crystal	symmetry	system	functional	remark	formation enthalpy [eV atom⁻¹]	lab value
2H-niobium disulphide	-	2H-type trigonal prismatic starting geometry	rVV10	-	-1.2	NbS2 (phase not stated): formation enthalpy = -356 kJ/mol, or -1.23 eV/atom (298.15 K)
TlCs₂Cl₅	I4mm, #107	-	AM05	-	-1.4	-
Pb₆Sn₇Si	R3m, #160	-	DFT (r2SCAN)	-	0.2	-
Ni4In5	I4/mmm	-	MACE-MPA-0 (machine-learned potential)	-	0.2	-
Co4NiPd3	R-3m	-	TM	doubtful: it includes the strain energy of another functional's geometry	0.1	-
LaLuS3	Pnma	-	DFT (r2SCAN)	-	-2.5	-
Sn₃Ca₂O₈	C2/m, #12	-	revTPSS	-	-2.3	-
Ga₂IrNb₅	I4/mmm, #139	-	DFT (r2SCAN)	-	-0.2	-
ZnLiSeH	R-3m, #166	-	DFT (PBEsol)	-	-0.6	-
Ga₂Al₂ScN₅	I-4m2, #119	-	DFT (PBEsol)	-	-1.1	-
Al₄NiTi	F222, #22	-	r²SCAN+rVV10	-	-0.2	-
MnCoY	Pmma, #51	-	WC	doubtful: it includes the strain energy of another functional's geometry	0.0	-
ZnCu₂Au₆	Fmmm, #69	-	optB88-vdW	-	-0.1	-
CoRuSi	P4/nmm, #129	-	SevenNet-l3i5 (machine-learned potential)	-	-0.4	-
Zr2WRu3Si3	Amm2	-	PET-OMat-S (machine-learned potential)	-	-0.7	-
Sc₅Sb₄Se	Immm, #71	-	mBEEF	doubtful: it includes the strain energy of another functional's geometry	-1.2	-
L12 Ru₃Nb	-	-	DFT (r2SCAN)	-	-0.2	-
NiFe₁₃	Amm2, #38	-	DFT (PBEsol)	doubtful	0.0	-
Al₃Ag₃Zr₂Sc	Amm2, #38	-	r²SCAN+SOC	doubtful: it includes the strain energy of another functional's geometry	-0.3	-
Al₇NiFe₂Ru₄	C2/m, #12	-	MS-B86bl	doubtful: it includes the strain energy of another functional's geometry	-0.6	-
Pb₃Ga₃Au₄	P3m1, #156	-	hybrid DFT (HSE06)	-	-0.1	-
CuLaF₄	P4/mmm, #123	-	hybrid DFT (HSE06)	-	-3.2	-
75R-carborundum	-	-	PET-OMAD-S (machine-learned potential)	-	-0.3	SiC (3C, F-43m): formation enthalpy = -62.7 kJ/mol (298 K)
1T-platinum(IV) selenide	P-3m1, #164	-	PET-OMAD-S (machine-learned potential)	-	-0.4	-
Ni₂CoAu₅	I4/mmm, #139	-	DFT (PBEsol)	-	0.2	-
V₂Hf₃C₃N₂	I4/mmm, #139	-	MACE-MPA-0 (machine-learned potential)	-	-1.1	-
InAl2N2Sb	Cm	-	DFT (r2SCAN)	-	-0.5	-
CoPtGeSi	Pm, #6	-	BLYP	-	-0.3	-
SnSr₂Ba₂S₅	P1, #1	P1 configuration, 50% heteroatomic pairs	vdW-DF2	doubtful: it includes the strain energy of another functional's geometry	-2.0	-
Pb₃PdPt₂LaCa₂	Amm2, #38	-	hybrid DFT (HSE06)	-	-0.9	-
Ni₃Hf₄	P6/mmm, #191	-	r²SCAN+rVV10	-	-0.2	-
Ag2SbOF5	Imm2	-	hybrid DFT (HSE06)	-	-1.7	-